| formula | space group | system | functional | theoretical largest E$_g$ near the Fermi energy [eV] | total magnetic moment per cell [Bohr magnetons] | max. atomic spin moment m$_s$ [Bohr magnetons] |
|---|---|---|---|---|---|---|
| hexagonal RbVBr$_3$ | P6$_3$/mmc, hexagonal | neutral Rb-site vacancy, 30-atom cell | HSE | 2.520 | 17 | 2.461 |